Computed values

According to DFT-PBEsol, the Ag_Cu defect in orthorhombic Cu1 K2 P1 [Cmcm, no. 63] (sublattice concentration 1/8) has a substitutional energy of -0.1 eV.
According to r2SCAN+SOC, the Ga_Bi defect in tetragonal Bi1 O2 Y2 [I4/mmm, no. 139] (sublattice concentration 1/5) has a substitutional energy of 1.5 eV.
According to PET-OMat-S (machine-learned potential), cubic Co1 Ga1 Pt1 Sc1(110) [F-43m, no. 216] (thickness t = 4.3 Å) has a γ_surf of 1.2 J/m².
At the DFT-r2SCAN level, orthorhombic Cl4 Cs2 Cu1 I2 Mn1 [Fmmm, no. 69] shows an electron band mass of 0.39 m_0.
According to r2SCAN+D3(BJ), a sheet of Ca2FeO3Br [P4/nmm] (1 layer) (remark: not the ground state) has a cleavage energy of 0.3 J/m².
According to PET-MAD-S 1.6+D3(BJ) (machine-learned potential), monoclinic Al5 Ga2 N7 [C2/m, no. 12] has a formation enthalpy of -1.2 eV per atom.
According to DFT-r2SCAN, trigonal Ag3 Rb1 Se2 [P-3m1, no. 164] has a hole eff. mass (directional harmonic avg.) of 0.575 m_0, a G_Hill of 8.11 GPa, an aggregate Young's modulus Y (VRH) of 20.29 GPa, an elastic tensor component C11 of 34.50 GPa, an elastic tensor component C12 of 12.87 GPa and an elastic tensor component C13 of 9.98 GPa.
According to r2SCAN+D3(BJ), tetragonal O4 S1 Te3 Zr4 [I4mm, no. 107] has a formation enthalpy of -2.5 eV per atom.
According to rev-vdW-DF2, a neutral Zn vacancy in Mg3Y3Zn2Al [P31m] (27-atom cell, from the pure elements) (remark: doubtful: it includes the strain energy of another functional's geometry) has a ΔE_f of 1.8 eV.
At the DFT-r2SCAN level, the V_Zr^{×} defect (site 4 of 5) in tetragonal Al3 Sc1 Zr12 [P4/mmm, no. 123] (calculated in a cell of 32 atoms) shows a density of states N(E) averaged over approximately E_F ± 0.4 eV of 1.002 states/eV per atom.
According to HSE12+SOC, tetragonal In1 La1 Mg1 Zn2(100) [I-4m2, no. 119] (thickness t = 6.6 Å) has a vacuum work function of 3.6 eV.
According to r2SCAN+rVV10+SOC, trigonal Ag1 Au1 [P-3m1, no. 164] (remark: doubtful: it includes the strain energy of another functional's geometry) has a formation enthalpy of 0.0 eV per atom. Measurements on Ag0.5Au0.5 (alloy, Fm-3m) find a formation enthalpy of -0.95 kcal/mol, or -0.0412 eV/atom (solid solution).